Calculated properties

We ran PBEsol ΔSCF on r2SCAN+rVV10 geometries on a surface Cu atom (bonded to 9 Cu, and to Ta of the adsorbate; level with the adsorbate-free surface's top heavy atom) beside intact adsorbed TaF5 on pristine Cu(111) (θ = 1.14 nm⁻²) (remark: its lab check passed, but had no case like this) and found that its Cu 2p3/2 core-electron binding energy (CEBE) from E_F on a scale anchored to one measured line is 932.77 eV and its Cu 2p3/2 core-level shift with respect to the substrate line is -0.04 eV. When the gas-phase dissociative electron attachment e⁻ + CF3NF2 → CF3 + NF2⁻ (parent molecule: pentafluoromethylamine) is calculated with r2SCAN-D4//ωB97X-D3(BJ) (remark: not checked against measurements), the E_th (thermochemical, 0 K) is 1.54 eV.